Simulation summary

| Compound | System | Functional | Remark | Result |
|---|---|---|---|---|
| clean (10-10)-oriented AlN surface | surface Al atom (bonded to 3 N, and to Cl of the adsorbate; 0.1 Å above the adsorbate-free surface's top heavy atom) beside reacted SiMe3Cl (split into C3H9Si (on Al and N) and Cl (on Al)), at a coverage of 1.08/nm² | PBEsol ΔSCF on r2SCAN+rVV10 geometries | its lab check passed, but had no case like this; other products may be lower | Al 2p3/2 core-level shift with respect to the substrate line 0.99 eV |
| clean (110)-oriented NiAl surface | surface Al atom (bonded to 6 Ni and 4 Al, and to Cl of the adsorbate; level with the adsorbate-free surface's top heavy atom) beside reacted Si2Cl6 (split into Cl5Si2 (on Ni) and Cl (on Al and Ni)), at a coverage of 1.08/nm² | PBEsol ΔSCF on r2SCAN+rVV10 geometries | its lab check passed, but had no case like this; other products may be lower | Al 2p3/2 core-level shift with respect to the substrate line 0.50 eV |
| clean (110)-oriented RuAl surface | surface Al atom (bonded to 6 Ru and 4 Al, and to Ta of the adsorbate; level with the adsorbate-free surface's top heavy atom; one of 2 alike) beside reacted TaCl5 (split into Cl4Ta (on Al and Ru) and Cl (on Al and Ru)), at a coverage of 1.00/nm² | r2SCAN ΔSCF on r2SCAN+rVV10 geometries | its lab check passed, but had no case like this; other products may be lower | Al 2p3/2 core-level shift with respect to the substrate line 0.29 eV; initial-state contribution to the Al 2p3/2 core-level shift relative to the substrate peak 0.47 eV; relaxation contribution to the Al 2p3/2 chemical shift with respect to the substrate peak -0.18 eV |
| clean (0001) face of Al2O3 in the alpha phase | surface Al atom (bonded to 3 O, and to Br of the adsorbate; 0.5 Å above the adsorbate-free surface's top heavy atom) beside reacted HBr (split into Br (on Al) and H (on O)), at a coverage of 0.73/nm² | HSE06 ΔSCF on r2SCAN+rVV10 geometries | its lab check passed, but had no case like this; other products may be lower | Al 2p3/2 core-level shift with respect to the substrate line 0.06 eV |
| α-cristobalite SiO2(101) slab with single (Q3) silanols at a coverage of 4.9 nm⁻² | Al atom (in C12H31AlN3; bonded to 3 N, and to O of the surface) of reacted Al(NEt2)3 (turned into C12H31AlN3 (with H from the slab, on O)), at a coverage of 0.61/nm² | HSE06 ΔSCF on r2SCAN+rVV10 geometries | not checked against measurements; other products may be lower | core-level Al 2p3/2 binding-energy shift (relative to Al bonded to 3 N in gaseous Al(NEt2)3) 0.58 eV |
| β-Si3N4(0001) (6.0 NH2/nm², 6.0 NH/nm²) | Al atom (bonded to 2 C and Cl, and to N of the surface) of intact adsorbed AlMe2Cl, at a coverage of 0.67/nm² | HSE06 ΔSCF on r2SCAN+rVV10 geometries | not checked against measurements | Al 2p3/2 binding energy shift relative to Al bonded to 2 C and Cl in gas-phase AlMe2Cl -3.47 eV |
| bare (110)-oriented molybdenum surface | Al atom (in C2H6Al; bonded to 2 C, and to 3 Mo of the surface) of reacted AlMe2Cl (split into C2H6Al (on Mo) and Cl (on Mo)), at a coverage of 0.89/nm² | PBEsol ΔSCF on r2SCAN+rVV10 geometries | not checked against measurements; other products may be lower | Al 2p3/2 binding energy shift relative to Al bonded to 2 C and Cl in gas-phase AlMe2Cl, with the work function of the adsorbate-free surface added -3.38 eV |
| Si(100)-(2×1), with one OH and one H on each dimer, and every OH on the same side of the row | Al atom (in C2H6Al; bonded to 2 C, and to 2 O of the surface) of reacted AlMe3 (split into C2H7AlO (with OH from the slab, on O) and CH3 (on Si)), coverage 0.85 per nm² | PBEsol ΔSCF on r2SCAN+rVV10 geometries | not checked against measurements; other products may be lower | Al 2p3/2 core-level shift vs. Al bonded to 3 C in gas-phase Al(CH3)3 -1.85 eV |